Calculated properties

D022 TaPd3 [I4/mmm, No. 139] by r2SCAN+rVV10 → N(E) within ~0.4 eV of E_F 0.361 states/eV per atom
BaMnIrAs2 [I-4m2] by DFT-PBEsol (remark: not the ground state) → N(E) within ~0.4 eV of E_F 0.680 states/eV per atom, spin polarization near the Fermi level -17.92 %, maximum spin magnetic moment on a single atom 2.502 μB